First-principles data

Compound & Symmetry & Theory & Remark & Result \\
\hline
NaFeCr4S8 & F-43m & HSE06 hybrid DFT & - & mean atomic volume 18.8 Å³ per atom \\
calcite-type AlBO3 & R-3c & r2SCAN meta-GGA & - & calculated bandgap 6.91 eV \\
cubic CoHgF6 & Fm-3m, cubic & r2SCAN meta-GGA & - & heat of formation -1.70 eV/atom \\
orthorhombic Ti4ON4 & Cmcm, orthorhombic & r2SCAN meta-GGA & - & B_0 256 GPa \\
orthorhombic SnHfSrS5 & Pbam, orthorhombic & r2SCAN meta-GGA & - & crystallographic density D_x 4.61 g/cc; ΔE vs. competing phases 36 meV/atom; atomization energy per atom 4.73 eV/atom \\
tetragonal W4HfO12 & I4/mmm, tetragonal & r2SCAN+U & - & calculated bandgap 0.45 eV \\
triclinic Pt2TeSe4 & P-1, triclinic & r2SCAN+rVV10 & - & mean atomic volume 24.1 Å³ per atom \\
BaCu3SbO5 & P4/nmm & r2SCAN meta-GGA & - & crystallographic density D_x 4.61 g/cc; ΔE vs. competing phases 320 meV/atom; atomization energy per atom 4.20 eV/atom \\
cubic Ni3MoTi4 & Im-3m, cubic & r2SCAN meta-GGA & - & mean atomic volume 13.9 Å³ per atom \\
TiNi4P2 & P42/mnm & r2SCAN meta-GGA & the magnetic order is undecided & maximum on-site magnetic moment 0.29 μ_B; saturation magnetic polarisation J_s 0.10 T; absolute value of the spin polarization at E_F 0.00 %; energy of the lowest non-ferromagnetic order relative to the ferromagnetic state 7 meV per magnetic atom \\
ilmenite-type magnesium metastannate & R-3, rhombohedral & r2SCAN meta-GGA & - & B_0 160 GPa \\
trigonal Mg4Bi2O9 & P-3c1, trigonal & r2SCAN meta-GGA & - & magnetic moment per atom 0.00 μB/atom \\